{"compound": "LaPd3Ga4", "space_group": "P4/mmm", "method": "DFT-r2SCAN", "number of 4s electrons per gallium atom in filled states": 1.1, "centroid of the occupied Ga 4s PDOS (E_F = 0) [eV]": -6.54, "number of 4p electrons per gallium atom in filled states": 2.0, "centroid of the occupied Ga 4p PDOS (E_F = 0) [eV]": -3.28}
{"compound": "La3FeBi", "space_group": "P6_3/mmc", "method": "r2SCAN+rVV10", "number of 5d electrons per lanthanum atom in filled states": 2.3, "centroid of the occupied La 5d PDOS (E_F = 0) [eV]": -1.83, "number of 4f electrons per lanthanum atom in filled states": 0.2, "centroid of the occupied La 4f PDOS (E_F = 0) [eV]": -1.32, "number of 3d electrons per iron atom in filled states": 6.9, "centroid of the occupied Fe 3d PDOS (E_F = 0) [eV]": -1.51}
{"compound": "BaAu(SeO3)2", "space_group": "C2/c", "method": "DFT-r2SCAN", "number of 2p electrons per oxygen atom in filled states": 4.8, "O 2p-band center vs. VBM (occupied states) [eV]": -3.90}
{"compound": "AuRu(PO4)2", "space_group": "P-1", "method": "DFT-r2SCAN", "number of 2p electrons per oxygen atom in filled states": 5.0, "O 2p-band center vs. VBM (occupied states) [eV]": -4.57}